Calculated properties

According to r²SCAN, NaAg<sub>3</sub>TiTe<sub>4</sub> (P-43m, #215) has an electron effective mass m* of 1.76 mₑ.